| crystal | space group | system | method | remark | result |
|---|---|---|---|---|---|
| monoclinic MgS2Zn | No. 8 | - | r2SCAN meta-GGA | - | harmonic mean of the directional hole effective masses 0.617 m₀ |
| Sr2ZrSnO6 | P4/m | - | DFT-LDA | - | harmonic mean of the directional hole effective masses 1.113 m₀ |
| InS | C2/m | - | rSCAN | - | harmonic mean of the directional hole effective masses 0.325 m₀ |
| monoclinic Al3As3GaSb | No. 8 | - | PBE+D3(BJ) | - | harmonic mean of the directional hole effective masses 0.190 m₀ |
| ZnLaScO4 | I4mm | - | GGA-PBE | - | harmonic mean of the directional hole effective masses 0.697 m₀ |
| high-temperature lanthanum borate | - | uniaxial strain ε = +2% along [001] | GGA-PBE | - | harmonic mean of the directional hole effective masses 1.442 m₀; strain energy per atom 1.046 meV/atom; uniaxial stress (+ tensile, − compressive) 1.451 GPa |
| YLaSiGeO7 | P1 | +2.4% biaxial strain in the (010) plane | r2SCAN meta-GGA | - | harmonic mean of the directional hole effective masses 2.820 m₀ |
| GeSi3O8 | Cmmm | +2.4% biaxial strain in the (001) plane | GGA-PBE | - | harmonic mean of the directional hole effective masses 1.423 m₀ |
| beta-lithium aluminium hydride | - | uniaxial strain ε = +2% along [001] | PBE+D3(BJ) | - | harmonic mean of the directional hole effective masses 4.394 m₀ |
| demicheleite-(I) (bismuth sulfide iodide) | - | uniaxial strain ε = -3% along [100] | r²SCAN+rVV10 | - | harmonic mean of the directional hole effective masses 1.428 m₀; strain energy per atom 3.012 meV/atom; uniaxial stress (+ tensile, − compressive) -1.011 GPa |
| Ba3Ti2ZrO9 | Cmmm | -0.8% biaxial strain in the (001) plane | r2SCAN meta-GGA | doubtful | harmonic mean of the directional hole effective masses 1.302 m₀ |
| monoclinic ZrO2 | P21/c | +2% uniaxial strain along [001] | DFT-LDA | doubtful | harmonic mean of the directional hole effective masses 2.574 m₀ |
| Mg5Ge3O8 | Cm | at 1 GPa | rev-vdW-DF2 | - | harmonic mean of the directional hole effective masses 5.496 m₀ |
| rhombohedral AlInO3 | No. 155 | +2.25% strain along [0001], no Poisson relaxation | GGA-PBEsol | doubtful | harmonic mean of the directional hole effective masses 1.728 m₀ |
| hexagonal Ca3S2Se | No. 187 | - | SCAN | - | harmonic mean of the directional hole effective masses 0.744 m₀ |
| tetragonal strontium aluminum niobate (Sr2AlNbO6) | No. 123 | - | GGA-PBE | - | harmonic mean of the directional hole effective masses 1.326 m₀ |